DFT results

- interface of Ge with Si0.25Ge0.71875Sn0.03125 on a (001) Si substrate: HSE06+SOC conduction band offset (Si0.25Ge0.71875Sn0.03125 relative to Ge) -0.138 eV, valence band offset (Ge relative to Si0.25Ge0.71875Sn0.03125) 0.180 eV, theoretical band gap of Ge 0.455 eV, theoretical band gap of Si0.25Ge0.71875Sn0.03125 0.497 eV